Simulation summary

We ran r2SCAN+rVV10 on the reaction O-AlMe(OiPr)* + NH2 → O-AlMe(OCMe2)* + NH3 (hydrogen abstraction by a radical; following O-H* + AlMe2(OiPr) → O-AlMe(OiPr)* + CH4; the grafted Al is bonded to one O and one OH of the surface) on SiO₂(101) (α-cristobalite, 4.9 single silanols/nm²) (slab area 1.63 nm² per cell) (remark: not checked against measurements; depends by tenths of an eV on whether the radical is hydrogen-bonded; depends on whether the radical takes a hydrogen bond; the saddle may be that of another motion) and found that its E(TS) − E(adsorbed reactants) is 0.18 eV and its transition-state energy relative to the separated reactants is -0.64 eV.
When Pd on Ge's site in Ge4SeS3 (space group P-1) (an ordered alloy, on the 2i site with 2 S + 1 Se neighbours at a mean 2.48 Å) is calculated with G0W0 from r2SCAN + r2SCAN+rVV10 relaxation energies (remark: less sure for a partly filled d or f shell; a charge may not be stable; not converged with the cell's size; not checked against measurements), the acceptor ionization energy (0/-1) is 0.67 eV and the E(-1/-2) - E_VBM is 0.90 eV.
When a rhenium dopant on a niobium site (Re_Nb) in zeta-diniobium pentoxide (optimal growth conditions for doping, Re at -0.71 eV and Nb at -4.83 eV on a chemical-potential scale where the pure elements are 0) is calculated with r2SCAN with HSE06 band edges (remark: not checked against measurements), the defect formation energy at the valence band maximum (q = +2) is -4.91 eV, the defect formation energy at the valence band maximum (q = +1) is -2.25 eV, the defect formation energy at the valence band maximum (q = 0) is 0.69 eV, the defect formation energy at the valence band maximum (q = -1) is 3.73 eV and the formation energy ΔEf with the Fermi level at the center of the bandgap is -0.85 eV.
When In-doped Si (Fd-3m, 3.9×10²⁰ cm⁻³, 0.781 at.% substitutional In) (periodic neutral impurities, r2SCAN lattice of the undoped host, spin-orbit coupling neglected) is calculated with TASK on r2SCAN geometries (remark: not checked against measurements), the height of the valence-band maximum (VBM) above the Fermi energy is 0.175 eV and the distance of the Fermi level below the bottom of the conduction band is 1.077 eV.
When the reaction HCl(g) → Cl(surface) + 1/2 H2(g) on initially bare GaN(10-10), after adsorbing 12.2 Cl per nm² (0.99 nm² cell) is calculated with HSE06//r2SCAN+rVV10 (remark: not checked against measurements; a rebuilt layer, which a real surface needn't reach), the avg. reaction energy, zero to current coverage is -0.24 eV.
We ran r2SCAN+rVV10//rev-vdW-DF2 on the dissociation of adsorbed CH₃CCCCH₂ into adsorbed CH₃CC and CH₂C on mixed Al/Rh-terminated RhAl(110) precovered with 15.8 aluminum atoms per nm² (cell cross-section 1.01 nm^2) (remark: the same calculation in rev-vdW-DF2 missed its lab check on clean surfaces' barriers; the surface itself rearranges; only an estimate, as no saddle converged) and found that its activation energy from the adsorbed reactant is 0.89 eV and its reverse Ea relative to isolated adsorbed products is 1.06 eV.
We ran r2SCAN+rVV10 with PBEsol's Born charges and ε∞ on the 8-formula-unit CaTiO₃ perovskite supercell with 1 Nd substituted for Ca and 1 Al for Ti (single quasirandom supercell, lattice fixed at its zero-stress parameters, P1 symmetry, a ≤ b ≤ c in pseudocubic notation, single-domain state at 0 K) (remark: this method missed its lab check; the perovskite cell's tilts and polarity may come from its cation order; the cell is polar, so this may be a frozen ferroelectric's response; r2SCAN+rVV10 overestimates undoped CaTiO3's permittivity) and found that its minimum principal static relative permittivity is 113, its intermediate principal static dielectric constant is 154 and its largest principal component of the total (electronic + ionic) static dielectric tensor is 196.
When substitutional W on the Si site at the C core of the Lomer edge dislocation in carborundum (space group F-43m) (Burgers vector 1/2⟨110⟩, line along ⟨110⟩, glide plane (001), core structure: 5/7 ring, one defect per 12.3 Å of line) is calculated with DFT-r2SCAN (remark: not checked against measurements; the crystal between the cell's cores is strongly sheared), the charge transition level ε(+2/+1) at the dislocation core, relative to the bulk VBM is 0.49 eV, the charge transition level ε(+1/0) at the dislocation core, relative to the bulk VBM is 0.83 eV, the +2/+1 charge-state transition energy in the bulk crystal, away from the dislocation, referenced to the bulk valence band edge is 0.81 eV and the +1/0 charge-state transition energy in the bulk crystal, away from the dislocation, referenced to the bulk valence band edge is 1.39 eV.
We ran optB86b-vdW on r2SCAN geometries on diffusion of interstitial vanadium in zirconium boride (space group P6/mmm) (remark: not checked against measurements) and found that its migration barrier within the (001) plane is 0.96 eV and its migration barrier in all three dimensions is 1.03 eV.
We ran PBEsol on r2SCAN geometries on N on O's site (1.4 Å outside the electrode's outer plane; nearest its centre are N at 0.0 Å, Mo at 2.1 Å and Mo at 2.1 Å) in a stack of Mo(110)/m-HfO₂(010)/Mo(110) MIM stack (remark: atoms' shifts narrowly missed their lab check; one small model of the interface) and found that its initial-state contribution to the defect-induced O 1s binding-energy shift of an atom 3.7 Å from the defect's center is -0.06 eV, its initial-state contribution to the defect-induced Mo 3d binding-energy shift of an atom 3.8 Å from the defect's center is 0.00 eV and its initial-state contribution to the defect-induced Hf 4f binding-energy shift of an atom 3.9 Å from the defect's center is 0.02 eV.
We ran DFT-PBEsol on anion-substituted WZ GaN ([P] = 2.08% of anions) (stress-free Ga₄₈PN₄₇ supercell, coherent polarization reversal via the layered hexagonal structure) (remark: the same calculation in r2SCAN+rVV10 missed its lab check; real films switch at far lower fields) and found that its intrinsic coercive field from max. dE/dP along the path, forward switching is 37.8 MV/cm and its backward intrinsic coercive field (maximum-slope estimate from the switching path) is 37.8 MV/cm.
When the reaction CuCl* + H* → Cu* + HCl* on Al-terminated θ-CuAl2(001) precovered with 19.2 H per nm² (cell cross-section 1.46 nm^2) is calculated with RPBE//rev-vdW-DF2 (remark: the surface itself rearranges; the layer rearranges into a higher form than its reference, and a lower one may exist; the clean surface's value is doubtful), the ΔETS relative to the clean surface (gas-phase reference for both) is 0.97 eV.
When the first intermediate of the wet-etch step in which aqueous OH⁻ breaks the Si-Si bond of SiH(SiH₃)₂-SiH₃ (cluster model of silicon) (6 further explicit waters, etchant at 1 mol/L, associative path; at this point: adduct) is calculated with ωB97M-V/SMD//B3LYP-D4, the Wiberg bond order (WBO) of the silicon–silicon bond to the leaving group is 0.69, the IAO charge on the central Si atom is 0.39 e, the leaving Si atom charge (IAO) is 0.11 e and the WBI of the newly formed Si–O bond is 0.39.
When the reaction H2* + Br* → HBr* + H* on Si-terminated ZrSi2(021) (axes c < a < b) is calculated with harmonic transition-state theory on r2SCAN+rVV10//rev-vdW-DF2 (remark: the same calculation in rev-vdW-DF2 missed its lab check on barriers), the base-10 logarithm of the per-site forward rate constant in s⁻¹ at 200 °C and unit coverages is -1.5, the base-10 logarithm of the per-site forward rate constant in s⁻¹ at 300 °C and unit coverages is 1.0, the base-10 logarithm of the per-site forward rate constant in s⁻¹ at 400 °C and unit coverages is 2.7 and the log10 of the reverse rate coefficient in s⁻¹ per surface site at 300 °C, for unit coverages of the reacting species is 9.9.
We ran r2SCAN+rVV10 on an antiparallel bilayer of CdI2 with its upper layer shifted 5/12 of the cell's long diagonal from AbC CbA stacking (sites lettered from the bottom, anions in capitals, AbC AcB is at 1/3) (remark: not checked against measurements) and found that its stacking energy ΔE_stack relative to the AbC AcB registry is 9.09 meV per unit cell, its van der Waals gap (distance between facing atomic planes) is 3.570 Å and its Δφ (electrostatic potential in vacuum, above minus below) is 1.9 mV.
We ran transition-state theory on rev-vdW-DF2//r2SCAN+rVV10 on the reaction SiH2I2(g) → SiH2I* + I* (dissociative adsorption) at neighbouring atoms of two dimers in one row (bare Si and bare Si) on otherwise H-covered Si(001)-2×1 (2.36 nm² cell) (remark: r2SCAN+rVV10 missed its lab check on barriers; a barrierless path may exist) and found that its log10 r (r in s⁻¹ per free site), from the gas phase at 1 Torr and 600 °C is 4.2, its log10 r (r in s⁻¹ per free site), from the gas phase at 1 Torr and 800 °C is 3.6 and its log10 r (r in s⁻¹ per free site), from the gas phase at 1 Torr and 1000 °C is 3.2.
When an H atom (of a hydroxyl; nearest O at 0.973 and 2.42 Å; its O has In at 2.21 Å (which has 6 O), In at 2.27 Å (5 O), In at 2.33 Å (5 O)) at interstitial H (charge -1; as a hydroxyl; nearest metals In at 2.6 Å, In at 2.6 Å, In at 2.8 Å, In at 2.9 Å and In at 3.3 Å) in In-Ga-O in the amorphous phase (In:Ga at. ratio 2:1) is calculated with DFT-r2SCAN (remark: such values missed their lab check, which had only other elements; a learned potential made the glass; metals trap two of the electrons, and in HSE06 such forms are almost never as stable as charge +1), the ²H quadrupole coupling constant C_Q is 0.278 MHz and the EFG asymmetry parameter η is 0.03.
When Zn on Al's site near the interface of amorphous Al2O3 on amorphous InGaZnO4 (0.4 Å into the amorphous Al2O3 from interface 2, at a site bonded to 4 O, Fermi level at the VBM of amorphous InGaZnO4, against hcp Zn and fcc Al) is calculated with DFT-r2SCAN (remark: one site in one model; not converged with the cell's size; not checked against measurements), the formation energy (q = 0) is 5.94 eV.
When B on Ga's site next to a vacancy of As in zinc-blende GaAs (space group F-43m) (net spin 0 μB at charge +1 and 1 μB at charge 0, in a metastable form at charge 0) is calculated with HISS (remark: from an extrapolated curve; such barriers missed their lab check, and real ones can be far lower), the classical activation energy for hole capture at charge 0, from the CC diagram is 0.79 eV.
When the reaction SiH2(g) → SiH2* (addition to dangling bonds; the Si atom bridges the two sites) at two neighbouring top atoms (bare C and bare C) on otherwise H-terminated diamond (111) surface (periodic surface cell, 0.88 nm²) is calculated with r2SCAN+rVV10 (remark: not checked against measurements; a structure isn't fully relaxed; its electronic state is in doubt), the reaction energy with the separated reactants as the zero of energy, to the product is -4.14 eV.
When a recoiling N atom in BN (hexagonal BN structure, bonded to 3 B, 192-atom cell at 0 K, at r2SCAN+rVV10's lattice, kicked along [1 -0.27 -0.73 -0.74], 64° from pointing at a bonded neighbour, on a line that passes 0.7 Å from the B atom 4.0 Å ahead, one trajectory after a recoil of 29.7 eV) is calculated with r2SCAN molecular dynamics, the potential energy relative to the perfect crystal at 26.34 fs is 19.01 eV, the potential energy relative to the perfect crystal at 40.08 fs is 20.80 eV, the potential energy relative to the perfect crystal at 58.44 fs is 21.70 eV, the potential energy relative to the perfect crystal at 87.14 fs is 19.41 eV, the potential energy relative to the perfect crystal at 130.48 fs is 17.08 eV and the potential energy relative to the perfect crystal at 195.22 fs is 15.88 eV.
When a surface O atom (bonded to 3 Hf, and to Zr of the adsorbate; 0.4 Å below the adsorbate-free surface's top heavy atom) beside intact adsorbed Zr(NMe2)4 on clean m-HfO₂(-111) (0.76 nm⁻² coverage) is calculated with PBEsol ΔSCF on r2SCAN+rVV10 geometries (remark: its lab check passed, but had no case like this), the O 1s BE (vs. E_vac of the adsorbate-free surface, one-point calibration to experiment) is 535.39 eV and the ΔEB(O 1s) relative to the substrate line is -0.27 eV.
When a N3≡Ga• dangling bond near the HfO₂/GaN(0001) interface (0.7 Å into the GaN from interface 1, the Ga face, (0001), of GaN against HfO2, total charge 0, reaction: Ga• + HF → Ga-F + H) is calculated with HISS (remark: one path at one site in one model; the released atom ends up bonded, not free; not checked against measurements), the forward reaction barrier is 0.73 eV.
When an In atom (bonded to 5 O; 2.49 Å from the defect) at an O vacancy holding one H (charge +1; as H on metal; the missing O was bonded to 4 In; nearest metals In at 2.0 Å, In at 2.5 Å, In at 2.6 Å, In at 3.4 Å and In at 4.2 Å) in amorphous oxide with a metal composition of In:Ga:Zn = 10:1:1 is calculated with DFT-r2SCAN (remark: such values missed their lab check, which had only other elements; a learned potential made the glass; the sign means little, as η is near 1), the ¹¹⁵In quadrupole coupling C_Q (eQV_zz/h) is -192 MHz and the EFG asymmetry parameter η is 0.94.
We ran r2SCAN + one-dimensional multiphonon theory with HSE06 coupling on an arsenic dopant on an oxygen site (As_O) in monoclinic zirconium(IV) oxide (space group P2₁/c) (on O bonded to 3 Zr at 2.09 Å on average, magnetization 1 μB per cell at charge 0 and 0 μB per cell at charge -1) (remark: it has rearranged away from the named sites; one charge is never the lowest (negative U); the host also self-traps holes; from an extrapolated curve; other routes probably dominate; such values missed their lab check badly, and real capture can be far faster) and found that its hole capture cross section by direct multiphonon emission at 300 K for the defect in charge state -1 is 3e-23 cm².
When a mercury dopant on a silicon site (Hg_Si) in β-trisilicon tetranitride (charge +1, spin 3/2, about C1 symmetry, nucleus: Si with 4 N at 1.71 to 1.74 Å, 3.66 Å from the atom with the most spin) is calculated with r2SCAN on HSE06 geometries (remark: the ground state is unsure), the Voronoi spin population of the atom is 0.001 electrons.
We ran HSE06 on r2SCAN geometries on an O atom (neighbours Ga at 1.87 Å (which has 4 O), Ga at 1.93 Å (4 O), In at 2.13 Å (6 O); 1.46 Å from the defect) at an O vacancy (charge +2; the missing O was bonded to 1 In and 2 Ga; nearest metals Ga at 1.7 Å, In at 2.4 Å, Ga at 2.9 Å, Ga at 3.0 Å and In at 3.4 Å) in amorphous In-Ga-Zn oxide (In:Ga:Zn = 3:2:1) (remark: such values missed their lab check; a learned potential made the glass; includes a lasting rearrangement of the glass) and found that its ¹⁷O C_Q is 6.87 MHz and its EFG asymmetry parameter η is 0.48.
When the reaction O-Sn(tBu)(NMe2)2* + H2O → O-Sn(tBu)(NMe2)(OH)* + HNMe2 (co-reactant's ligand exchange; following O-H* + Sn(tBu)(NMe2)3 → O-Sn(tBu)(NMe2)2* + HNMe2; the grafted Sn is bonded to one O of the surface) on OH-covered bixbyite In₂O₃(111), bridging OH site density 3.4 per nm² (periodic surface cell, 1.78 nm²) is calculated with r2SCAN+rVV10, the Bader charge on the reacting In atom in the transition state is 1.96 e, the Bader charge on the reacting Sn atom in the transition state is 2.02 e, the Bader charge on the reacting N atom in the transition state is -1.21 e, the Bader charge on the reacting O atom in the transition state is -1.22 e and the Bader charge on the reacting H atom in the transition state is 0.56 e.
We ran DFT-r2SCAN on vacancy-assisted platinum migration in niobium trialuminide (space group I4/mmm) (Al-site substitutional–vacancy pair, vacancy also on the Al site) (remark: not checked against measurements; activation energies built on it missed their lab check) and found that its migration barrier in all three dimensions is 2.16 eV and its highest transition-state energy among the impurity hops, referenced to the ground-state impurity–vacancy complex is 2.16 eV.
We ran HSE06 on r2SCAN geometries on crystalline InGaZnO₄ (R3m) at a substitutional Nb doping level of 1.4×10²¹/cm³ (Zn-site fraction 11.1%) (Ga and Zn on separate crystal planes, periodically arranged neutral dopants, cell fixed to the undoped r2SCAN one, spin-orbit interaction omitted) (remark: not checked against measurements; unreliable, as the coarse k-mesh may polarize the carriers falsely; its carriers are neither clearly free nor bound) and found that its VBM exchange splitting ΔEex (minority − majority) is 0.006 eV and its exchange splitting of the conduction band minimum (minority minus majority spin) is 0.028 eV.
We ran ωB97X-D3(BJ) on the InHCl₂···SiCl(CH₃)₃ product complex formed by gas-phase ligand exchange between InCl₃ and SiH(CH₃)₃ (singlet spin state) and found that its In-Cl internuclear distance for the bond broken in going from reactants to products is 2.67 Å, its MBO(In–Cl) for the bond broken during the reaction is 0.32, its Si-H internuclear distance for the bond broken in going from reactants to products is 4.26 Å, its MBO(Si–H) for the bond broken during the reaction is 0.00, its In–H distance (bond formed in the reaction) is 1.70 Å and its In–H Mayer BO (bond made in the reaction) is 0.94.
We ran DFT-PBEsol on randomly placed Re atoms on Cu sites in Cu (space group Fm-3m) (2.9 per 100 lattice sites) and found that its RMS atomic displacement from lattice sites is 0.03 Å and its maximum principal strain across cells, referenced to the volume-matched perfect crystal, with an uncertainty of up to 2 percentage points is 0.8 %.